DFT results

PBEsol gives WP4 in C2/c a formation energy of -0.32 eV/atom.
WC predicts that hexagonal Nb$_{3}$Ti$_{2}$N$_{5}$ in No. 187 has a near-Fermi-level density of states (DOS, window half-width ≈ 0.2 eV) of 0.506 states/eV per atom and a max. atomic spin moment m$_{s}$ of 0.005 Bohr magnetons.
r²SCAN predicts that Hg3CdSe2Te2 in Pmm2 has a calculated E$_{g}$ of 0.00 eV.
LDA gives cubic InRuBa$_{2}$O$_{6}$ in No. 225 (biaxially strained by +1% in the (111) plane) (remark: not the ground state) a max. atomic spin moment m$_{s}$ of 1.835 Bohr magnetons.
PET-OMat-S (machine-learned potential) predicts that LuScB2O6 in R-3 has a V/N of 10.8 Å³/atom.
SCAN+rVV10 predicts that tetragonal In$_{2}$Ga$_{3}$As$_{4}$Bi in No. 119 has a near-Fermi-level density of states (DOS, window half-width ≈ 0.2 eV) of 0.070 states/eV per atom.
PET-OMat-S (machine-learned potential) gives TiIr6Rh in Fm-3m a lowest zone-center optical phonon frequency (negative if imaginary) of 91.68 1/cm.
PET-MAD-S 1.6 (machine-learned potential) predicts that tetragonal AgCaSi$_{3}$ in No. 107 (remark: without LO-TO splitting) has a top zone-centre optical mode of 381 1/cm.
PET-OMat-S (machine-learned potential) gives Hg2Zn3S4Se in R3m a K$_{0}$ of 56 GPa.
MACE-MPA-0 (machine-learned potential) gives rhombohedral Hf$_{2}$NSe in No. 160 a K$_{0}$ of 168 GPa.
optPBE-vdW predicts that monoclinic Nb$_{2}$TaS$_{6}$ in No. 8 has a formation energy of -1.20 eV/atom.
DD-RSH-CAM predicts that cubic PbF$_{3}$ in No. 225 (cell parameters taken from SnF$_{3}$) has a calculated lowest direct band-gap energy E$_{dir}$ of 4.887 eV.
MACE-MPA-0 (machine-learned potential) predicts that rhombohedral HfPd$_{3}$Se$_{5}$ in No. 146 has a stiffness matrix element C44 of 31.70 GPa, a Poisson's ratio ν$_{H}$ in the Hill approximation of 0.382, a longitudinal wave speed c$_{L}$ in a polycrystal of 3.436 km/s, a polycrystalline shear wave velocity of 1.501 km/s and a Debye temperature from elastic constants of 184.9 K.
LDA gives triclinic Al$_{2}$CuSeTe$_{3}$ in No. 1 a V/N of 26.6 Å³/atom.
PBEsol gives orthorhombic Zn$_{2}$PdLaCa in No. 44 a near-Fermi-level density of states (DOS, window half-width ≈ 0.2 eV) of 0.667 states/eV per atom, a G$_{Hill}$ of 24.83 GPa, a Young's modulus (Voigt–Reuss–Hill average) of 65.70 GPa, a Poisson's ratio ν$_{H}$ in the Hill approximation of 0.323, a longitudinal wave speed c$_{L}$ in a polycrystal of 3.862 km/s and a polycrystalline shear wave velocity of 1.974 km/s.
r²SCAN predicts that orthorhombic NiPtMn$_{4}$ in No. 65 (remark: doubtful: it relaxed to a cell whose proportions differ from the given one's by over 8%) has a longitudinal wave speed c$_{L}$ in a polycrystal of 4.299 km/s, a polycrystalline shear wave velocity of 2.472 km/s and a Debye temperature from elastic constants of 332.5 K.
PBEsol predicts that tetragonal ordered Ga$_{0.8}$Al$_{0.2}$As in No. 119 has a longitudinal wave speed c$_{L}$ in a polycrystal of 5.038 km/s, a polycrystalline shear wave velocity of 2.919 km/s and a Debye temperature from elastic constants of 340.6 K.
r²SCAN+rVV10 predicts that Sn2S3 in C2/m (remark: without LO-TO splitting) has a top zone-centre optical mode of 297 1/cm.
HSE06 gives tetragonal NiBa$_{3}$O$_{4}$ in No. 139 (remark: without LO-TO splitting) a top zone-centre optical mode of 597 1/cm.
TASK gives In2B2PAs3 in Cm a harmonic mean of the directional hole effective masses of 0.212 mₑ.
LDA predicts that tetragonal InAu$_{2}$Pd in No. 123 (remark: doubtful: it includes the strain energy of another functional's geometry) has a formation energy of -0.29 eV/atom.
vdW-DF-cx predicts that monoclinic MnPtTe$_{4}$ in No. 10 (remark: not the ground state) has a near-Fermi-level density of states (DOS, window half-width ≈ 0.2 eV) of 0.438 states/eV per atom, a DOS spin polarization near E$_{F}$ of 24.49 % and a max. atomic spin moment m$_{s}$ of 3.588 Bohr magnetons.
PBEsol predicts that tetragonal ordered SrSe$_{0.8}$Te$_{0.2}$ in No. 87 has a mean clamped-ion dielectric constant of 5.580, an isotropically averaged refractive index n(λ → ∞) of 2.362 and a birefringence Δn (n$_{e}$ − n$_{o}$) of -0.001.
HSE06+D3(BJ) predicts that Ti2HgCl4 in C2/m (at 1.5 GPa) has a calculated E$_{g}$ of 0.54 eV.
PBEsol predicts that tetragonal Ga$_{4}$Re$_{3}$MnSi$_{4}$ in No. 107 (+3% [110] uniaxial strain) has a V/N of 13.4 Å³/atom.
PBEsol gives W5TiAl2 in P-4m2 a stiffness matrix element C33 of 452.8 GPa, a stiffness matrix element C44 of 108.4 GPa, a Poisson's ratio ν$_{H}$ in the Hill approximation of 0.271, a longitudinal wave speed c$_{L}$ in a polycrystal of 5.460 km/s, a polycrystalline shear wave velocity of 3.061 km/s and a Debye temperature from elastic constants of 409.4 K.
r²SCAN predicts that tetragonal V$_{2}$Ba$_{2}$Se$_{2}$OF$_{2}$ in No. 139 (-0.75% [100] uniaxial strain) (remark: not the ground state; doubtful: two programs disagree under PBEsol) has a c of 19.07 Å, a longest F bond length in the first coordination shell of 3.022 Å and an average Poisson strain of 0.250 %.
r²SCAN gives tetragonal Ag$_{2}$MgGeSe$_{4}$ in No. 121 a V/N of 25.9 Å³/atom.
HSE06 gives rhombohedral NiAlF$_{6}$ in No. 148 a calculated E$_{g}$ of 3.38 eV.
PBEsol predicts that tetragonal Sc$_{2}$Se in No. 129 has a formation energy of -1.08 eV/atom.
PBEsol predicts that cubic magnesium telluride in No. 216 (biaxially strained by +1.6% in the (001) plane) has a lowest zone-center optical phonon frequency (negative if imaginary) of 231.1 1/cm, a mean clamped-ion dielectric constant of 5.592, a lattice thermal conductivity at 300 K, averaged over x, y and z of 11.58 W/(m K), a lattice contribution to the thermal conductivity normal to the c axis at 300 K of 11.53 W/(m K), a κ$_{L}$ along the c axis at 300 K of 11.70 W/(m K) and a directionally averaged lattice thermal conductivity at 300 K without isotope scattering of 11.96 W/(m K).
MGGAC gives orthorhombic ordered Sn$_{0.25}$Si$_{0.25}$Ge$_{0.5}$ in No. 26 a calculated E$_{g}$ of 0.66 eV.